Computed values

* 5-layer stack of MoS2 in AbA BcB CbC BaB AbA stacking, stacking listed bottom to top, anions in uppercase: optB86b-vdW (remark: not checked against measurements) VBM energy with the top-side vacuum level set to zero -5.548 eV, conduction band edge with respect to the vacuum level above the slab -4.582 eV
* gas-phase reaction BH2(OiPr) → BH2(OH) + propene: transition-state theory on ωB97M-V//PBE0-D3(BJ) (remark: not checked against measurements) base-10 logarithm of the high-pressure limiting rate constant (in s⁻¹) at 200 °C -13.9, base-10 logarithm of the high-pressure limiting rate constant (in s⁻¹) at 300 °C -8.9, base-10 logarithm of the high-pressure limiting rate constant (in s⁻¹) at 400 °C -5.4
* initially clean amorphous HfO2 with 0.8 O atoms per nm² each replaced by 2 Br, reaction O(surface) + Br2(g) → 2 Br(surface) + 1/2 O2(g), lateral cell area of 1.20 nm²: rev-vdW-DF2//r²SCAN+rVV10 (remark: not checked against measurements; one patch of a glass that a learned potential made) mean differential reaction energy over the range from zero to this coverage -0.96 eV
* rhombohedral Al2O3 (aluminum oxide) [R-3c, no. 167], α-Al2O3 structure type, tensile axis ∥ [10-11], other σij = 0: DFT (r2SCAN) shortest interatomic distance d(Al–O) at the highest stress for pairs that were neighbours before straining 1.82 Å, maximum Al–O bond length at peak stress (bonds as defined in the unstrained crystal) 2.39 Å